At the DFT (r2SCAN) level, orthorhombic SrCoIn4 (space group Pmma, orthorhombic) shows a Sr 4d projected DOS at the Fermi level (states/eV per Sr atom) of 0.22, a Co 3d projected DOS at the Fermi level (states/eV per Co atom) of 0.57, an In 5s projected DOS at the Fermi level (states/eV per In atom) of 0.027 and an In 5p projected DOS at the Fermi level (states/eV per In atom) of 0.19.
According to DFT (r2SCAN), MnAu2Zn (space group P4/mmm) has a Mn 3d projected DOS at the Fermi level (states/eV per Mn atom) of 0.30, an Au 5d projected DOS at the Fermi level (states/eV per Au atom) of 0.063 and a Zn 3d projected DOS at the Fermi level (states/eV per Zn atom) of 0.005.
At the r2SCAN+rVV10 level, rhombohedral BaCaPdZn (space group R3m, rhombohedral) shows a Ba 5d projected DOS at the Fermi level (states/eV per Ba atom) of 0.77, a Ca 3d projected DOS at the Fermi level (states/eV per Ca atom) of 0.43, a Pd 4d projected DOS at the Fermi level (states/eV per Pd atom) of 0.10 and a Zn 3d projected DOS at the Fermi level (states/eV per Zn atom) of 0.005.
According to DFT (r2SCAN), NbW4Mo5 (space group P4/mmm) has a Nb 4d projected DOS at the Fermi level (states/eV per Nb atom) of 0.36, a W 5d projected DOS at the Fermi level (states/eV per W atom) of 0.29 and a Mo 4d projected DOS at the Fermi level (states/eV per Mo atom) of 0.58.
At the DFT (r2SCAN) level, Sr2Ag (space group C2/m) shows a Sr 4d projected DOS at the Fermi level (states/eV per Sr atom) of 0.81 and an Ag 4d projected DOS at the Fermi level (states/eV per Ag atom) of 0.026.
At the DFT (r2SCAN) level, EuRh6Si4 (space group P-6m2) shows a Eu 5d projected DOS at the Fermi level (states/eV per Eu atom) of 0.24, a Eu 4f projected DOS at the Fermi level (states/eV per Eu atom) of 3.64, a Rh 4d projected DOS at the Fermi level (states/eV per Rh atom) of 0.39 and a Si 3p projected DOS at the Fermi level (states/eV per Si atom) of 0.12.
At the DFT (r2SCAN) level, rhombohedral La2Sc2Mg15 (space group R-3m, rhombohedral) shows a La 5d projected DOS at the Fermi level (states/eV per La atom) of 1.42, a La 4f projected DOS at the Fermi level (states/eV per La atom) of 0.13 and a Sc 3d projected DOS at the Fermi level (states/eV per Sc atom) of 1.81.
According to DFT (r2SCAN), monoclinic Ir3Bi2S2 (space group C2/m, monoclinic) has an Ir 5d projected DOS at the Fermi level (states/eV per Ir atom) of 0.42, a Bi 6s projected DOS at the Fermi level (states/eV per Bi atom) of 0.014, a Bi 6p projected DOS at the Fermi level (states/eV per Bi atom) of 0.27 and a S 3p projected DOS at the Fermi level (states/eV per S atom) of 0.16.
At the DFT (r2SCAN) level, LuRhSn (space group P-62m) shows a Lu 5d projected DOS at the Fermi level (states/eV per Lu atom) of 0.48, a Lu 4f projected DOS at the Fermi level (states/eV per Lu atom) of 0.004, a Rh 4d projected DOS at the Fermi level (states/eV per Rh atom) of 0.48, a Sn 5s projected DOS at the Fermi level (states/eV per Sn atom) of 0.015 and a Sn 5p projected DOS at the Fermi level (states/eV per Sn atom) of 0.51.
According to DFT (r2SCAN), tetragonal Ca2NiIr3As4 (space group P-4m2, tetragonal) has a Ca 3d projected DOS at the Fermi level (states/eV per Ca atom) of 0.25, a Ni 3d projected DOS at the Fermi level (states/eV per Ni atom) of 0.72, an Ir 5d projected DOS at the Fermi level (states/eV per Ir atom) of 0.48, an As 4s projected DOS at the Fermi level (states/eV per As atom) of 0.026 and an As 4p projected DOS at the Fermi level (states/eV per As atom) of 0.30.
According to DFT (r2SCAN), TiRh3Ga2 (space group Cmmm) has a Ti 3d projected DOS at the Fermi level (states/eV per Ti atom) of 0.65, a Rh 4d projected DOS at the Fermi level (states/eV per Rh atom) of 0.42, a Ga 4s projected DOS at the Fermi level (states/eV per Ga atom) of 0.037 and a Ga 4p projected DOS at the Fermi level (states/eV per Ga atom) of 0.18.
According to DFT (r2SCAN), tetragonal ordered CaZn2In1.5Al0.5 (space group P-4m2, tetragonal) has a Ca 3d projected DOS at the Fermi level (states/eV per Ca atom) of 0.35, a Zn 3d projected DOS at the Fermi level (states/eV per Zn atom) of 0.011, an In 5s projected DOS at the Fermi level (states/eV per In atom) of 0.033, an In 5p projected DOS at the Fermi level (states/eV per In atom) of 0.59 and an Al 3p projected DOS at the Fermi level (states/eV per Al atom) of 0.37.
According to DFT (r2SCAN), Mg4InGa5 (space group P4/mmm) has an In 5s projected DOS at the Fermi level (states/eV per In atom) of 0.17, an In 5p projected DOS at the Fermi level (states/eV per In atom) of 0.19, a Ga 4s projected DOS at the Fermi level (states/eV per Ga atom) of 0.096 and a Ga 4p projected DOS at the Fermi level (states/eV per Ga atom) of 0.40.
At the DFT (r2SCAN) level, hexagonal Hf3InC2 (space group P63/mmc, hexagonal) shows a Hf 5d projected DOS at the Fermi level (states/eV per Hf atom) of 0.35, an In 5s projected DOS at the Fermi level (states/eV per In atom) of 0.033, an In 5p projected DOS at the Fermi level (states/eV per In atom) of 0.16 and a C 2p projected DOS at the Fermi level (states/eV per C atom) of 0.042.
At the DFT (r2SCAN) level, triclinic LaMgN3 (space group P-1, triclinic) shows a La 5d projected DOS at the Fermi level (states/eV per La atom) of 0.12, a La 4f projected DOS at the Fermi level (states/eV per La atom) of 0.078 and a N 2p projected DOS at the Fermi level (states/eV per N atom) of 0.24.
At the DFT (r2SCAN) level, tetragonal Hf4PdGa (space group I422, tetragonal) shows a Hf 5d projected DOS at the Fermi level (states/eV per Hf atom) of 1.01, a Pd 4d projected DOS at the Fermi level (states/eV per Pd atom) of 0.21, a Ga 4s projected DOS at the Fermi level (states/eV per Ga atom) of 0.018 and a Ga 4p projected DOS at the Fermi level (states/eV per Ga atom) of 0.28.
According to r2SCAN+rVV10, orthorhombic Ba2PdPtBi4 (space group Amm2, orthorhombic) has a Ba 5d projected DOS at the Fermi level (states/eV per Ba atom) of 0.26, a Pd 4d projected DOS at the Fermi level (states/eV per Pd atom) of 0.18, a Pt 5d projected DOS at the Fermi level (states/eV per Pt atom) of 0.23, a Bi 6s projected DOS at the Fermi level (states/eV per Bi atom) of 0.027 and a Bi 6p projected DOS at the Fermi level (states/eV per Bi atom) of 0.36.
According to DFT (r2SCAN), hexagonal SrNiAl9 (space group P63/mmc, hexagonal) has a Sr 4d projected DOS at the Fermi level (states/eV per Sr atom) of 0.30, a Ni 3d projected DOS at the Fermi level (states/eV per Ni atom) of 0.22 and an Al 3p projected DOS at the Fermi level (states/eV per Al atom) of 0.19.
At the r2SCAN+U level, Ag2NiF5 (space group Pbam) shows an Ag 4d projected DOS at the Fermi level (states/eV per Ag atom) of 0.43, a Ni 3d projected DOS at the Fermi level (states/eV per Ni atom) of 0.044 and a F 2p projected DOS at the Fermi level (states/eV per F atom) of 0.082.
According to DFT (r2SCAN), orthorhombic FeInZrSe3 (space group Cmcm, orthorhombic) has a Fe 3d projected DOS at the Fermi level (states/eV per Fe atom) of 0.97, an In 5s projected DOS at the Fermi level (states/eV per In atom) of 0.015, an In 5p projected DOS at the Fermi level (states/eV per In atom) of 0.044, a Zr 4d projected DOS at the Fermi level (states/eV per Zr atom) of 0.20 and a Se 4p projected DOS at the Fermi level (states/eV per Se atom) of 0.048.
According to DFT (r2SCAN), tetragonal ZrPt7 (space group I4/mmm, tetragonal) has a Zr 4d projected DOS at the Fermi level (states/eV per Zr atom) of 0.14 and a Pt 5d projected DOS at the Fermi level (states/eV per Pt atom) of 0.99.
At the DFT (r2SCAN) level, orthorhombic Y2MgAl2 (space group Cmmm, orthorhombic) shows an Y 4d projected DOS at the Fermi level (states/eV per Y atom) of 1.21 and an Al 3p projected DOS at the Fermi level (states/eV per Al atom) of 0.32.
According to DFT (r2SCAN), tetragonal V5RhIr4 (space group P4/mmm, tetragonal) has a V 3d projected DOS at the Fermi level (states/eV per V atom) of 1.21, a Rh 4d projected DOS at the Fermi level (states/eV per Rh atom) of 0.39 and an Ir 5d projected DOS at the Fermi level (states/eV per Ir atom) of 0.39.
At the r2SCAN+rVV10 level, hexagonal RbPaPo3 (space group P63/mmc, hexagonal) shows a Pa 6d projected DOS at the Fermi level (states/eV per Pa atom) of 0.21, a Pa 5f projected DOS at the Fermi level (states/eV per Pa atom) of 0.50 and a Po 6p projected DOS at the Fermi level (states/eV per Po atom) of 0.037.